First-principles data

When C₁₅H₂₃NO₅ (P1, triclinic) is calculated with r2SCAN+rVV10, the hydrostatic pressure coefficient of the energy gap is -77.9 meV/GPa, the calculated V(dE_g/dV) is 0.98 eV, the calculated slope of the minimum direct gap vs. ln(V/V_0) is 0.94 eV and the bulk modulus B is 12.6 GPa. We ran r2SCAN+rVV10 on C₆H₄Cu₂N₄S₂ (P2₁/c, monoclinic) and found that its hydrostatic pressure coefficient of the energy gap is 5.9 meV/GPa, its calculated V(dE_g/dV) is -0.11 eV, its calculated slope of the minimum direct gap vs. ln(V/V_0) is -0.09 eV and its bulk modulus B is 18.4 GPa. We ran r2SCAN meta-GGA on KAl(BH₄)₄ (Fddd, orthorhombic) and found that its hydrostatic pressure coefficient of the energy gap is -191 meV/GPa, its calculated V(dE_g/dV) is 1.89 eV, its calculated slope of the minimum direct gap vs. ln(V/V_0) is 1.64 eV and its bulk modulus B is 9.9 GPa. When C₁₃H₁₀CdFNO₅ (P1̄, triclinic) is calculated with r2SCAN+rVV10, the hydrostatic pressure coefficient of the energy gap is -132 meV/GPa, the calculated V(dE_g/dV) is 1.74 eV, the calculated slope of the minimum direct gap vs. ln(V/V_0) is 1.69 eV and the bulk modulus B is 13.2 GPa.